* oxygen vacancy with incorporated sulfur near the interface between amorphous ZrO<sub>2</sub> and the amorphous Al<sub>2</sub>O<sub>3</sub> beneath it, depth in a-Al<sub>2</sub>O<sub>3</sub> = 0.1 Å, relative to interface 1: HSE06 (remark: one site in one model; includes a wider rearrangement of the stack; a lower structure may be missing; not checked against measurements) passivation energy ΔE<sub>pass</sub> relative to solid orthorhombic S<sub>8</sub> (negative = exothermic), E<sub>F</sub> at midgap of amorphous ZrO<sub>2</sub> 0.92 eV, ΔE<sub>rxn</sub> for passivation from H<sub>2</sub>S releasing H<sub>2</sub> (exothermic negative), at mid-gap E<sub>F</sub> of amorphous ZrO<sub>2</sub> 1.34 eV
* an O vacancy with added S near the interface of amorphous SiO2 on amorphous InGaZnO4, 1.3 Å into the amorphous InGaZnO4 from interface 1: r2SCAN (remark: one site in one model; a lower structure may be missing; the passivant doesn't stay bonded at the defect; includes a wider rearrangement of the stack; an unsure charge correction; its depth differs with its charge; not checked against measurements) passivation energy ΔE<sub>pass</sub> relative to solid orthorhombic S<sub>8</sub> (negative = exothermic), E<sub>F</sub> at midgap of amorphous InGaZnO<sub>4</sub> -1.21 eV, ΔE<sub>rxn</sub> for passivation from H<sub>2</sub>S releasing H<sub>2</sub> (exothermic negative), at mid-gap E<sub>F</sub> of amorphous InGaZnO<sub>4</sub> -0.93 eV
* an O vacancy with added S near the interface of orthorhombic Hf0.5Zr0.5O2(100) on amorphous SiO2, 0.7 Å into the orthorhombic Hf0.5Zr0.5O2 from interface 1: r2SCAN (remark: one site in one model; a lower state of another sort isn't counted; not checked against measurements) passivation reaction energy (negative if exothermic) exchanging atoms with orthorhombic S8 (Fermi level at mid-gap of orthorhombic Hf0.5Zr0.5O2) 0.96 eV, passivation reaction energy (negative if exothermic) from H2S, releasing H2 (Fermi level at mid-gap of orthorhombic Hf0.5Zr0.5O2) 1.24 eV